r2SCAN+rVV10//rev-vdW-DF2 gives the CH3NCCH2 + O → CH3NCCH + OH reaction with all species adsorbed on Ru(10-11) (remark: not checked against measurements) a reaction energy relative to isolated adsorbed species, without coadsorbate interactions of 0.21 eV.